Within ωB97M-V//r2SCAN+rVV10, the reaction O-H* + Ru(cymene)(chd) → O-Ru(cymene)(chd·H)* (Ru(cymene)(chd) = (1,3-cyclohexadiene)(p-cymene)ruthenium) at a full inhibitor layer of (dimethylamino)trimethylsilane (bound by SiMe3(NMe2) + H* → SiC3H9* + C2H7N; 2.8 per nm²) on a-SiO₂ slab with 4.1 surface OH per nm² (in-plane cell area 1.45 nm²) (remark: not checked against measurements; a spectator ligand has slipped on or left its metal; one patch of a glass that a learned potential made; the slab has a lower form) is found to have a transition-state energy referenced to the reactants at infinite separation of 2.42 eV, an energy barrier with respect to the adsorbed state of 3.28 eV, a transition-state destabilization by the inhibitor (positive if raised), inhibited minus uninhibited surface at their respective best sites of 3.17 eV and a ΔE_rxn (separated reactants → adsorbed products) of 1.24 eV.